Simulation summary

Li<sub>6</sub>ZnCl<sub>8</sub> (No. 225), neutral Cl monovacancy (6-fold site), supercell size: 30 atoms; GGA-PBEsol; total spin magnetic moment of the cell 1 μ_B; largest local magnetic moment (spin contribution) 0.015 μ_B
FeNiB, (010)-oriented slab, t<sub>film</sub> ≈ 8 Å, surface ∥ parent {100}_tet, Pd replacing the outermost Fe; GGA-PBE; total magnetic moment per atom 0.44 Bohr magnetons per atom
Ga<sub>2</sub>Al<sub>3</sub>As<sub>3</sub>Sb<sub>2</sub> (No. 8), neutral As monovacancy (site 3 of 3), 30-atom supercell, referenced to the pure elements; r²SCAN (remark: doubtful: it includes the strain energy of another functional's geometry); defect formation energy 3.41 eV
Ni<sub>4</sub>AgCuSb<sub>2</sub> (No. 123); DFT-LDA; DOS near E<sub>F</sub> (about ±0.4 eV) 0.549 states/eV per atom
Ni2PdSb4 (C2/m), (001) surface, 10.6 Å film; GGA-PBEsol; surface energy per unit area 0.64 J m⁻²
TiSiO<sub>4</sub> (No. 65), (010)-oriented surface, 6.2 Å slab; GGA-PBE; conduction band minimum below the vacuum level 6.37 eV
RbLiF2 (C2/c), (001) surface, 11.6 Å film; HSE06@PBE; calculated direct gap E<sub>g</sub>,dir 7.087 eV
SiGe (No. 166); DFT-LDA; calculated energy band gap 0.28 eV [measured: Si0.5Ge0.5 (alloy, amorphous): optical gap = 1.43 eV (film, hydrogenated a-Si,Ge:H, about 50 at.% Ge, magnetron sputtered, Tauc plot)]
HfNb<sub>2</sub>TiO<sub>8</sub> (No. 35); GGA-PBE; enthalpy of formation -2.86 eV atom⁻¹
AuIn<sub>4</sub> (No. 12), (100)-oriented surface, 9.2 Å slab; GGA-PBEsol; surface energy per unit area 0.51 J m⁻²
HfSn<sub>3</sub>Se<sub>8</sub>, two-dimensional crystal; HSE06@PBE; conduction band minimum below the vacuum level 5.56 eV
CoCu2 (Fm-3m); GGA-PBEsol; calculated energy band gap 0.00 eV
Dy2TaNbO8 (P2); GGA-PBEsol (remark: doubtful: the cells may be in different spin or electronic states, so their differences needn't come from the stated change); ΔE<sub>mix</sub> vs. P2/c DyTaO<sub>4</sub> and P2/c DyNbO<sub>4</sub> 1.475 meV atom⁻¹
GaS (No. 186), two-dimensional crystal, 1-layer-thick film; PBE+D3(BJ); ⟨d<sub>NN</sub>⟩ 2.357 Å; separation of the outermost nuclei along the surface normal 4.671 Å; lattice constant a 3.606 Å
TlPbI<sub>3</sub> (No. 63), neutral I monovacancy (site 2 of 2), 30-atom supercell, referenced to the pure elements; GGA-PBEsol; defect formation energy 2.52 eV
TiTaRu2 (P4/mmm), (110) surface, 8.8 Å film; DFT-LDA; WF 4.53 eV